Simulation summary

PBEsol run on In1 Sc1 Se2(11-20) surface (R-3m), t_film = 7.7 Å finished: valence band maximum below the vacuum level = 4.4 eV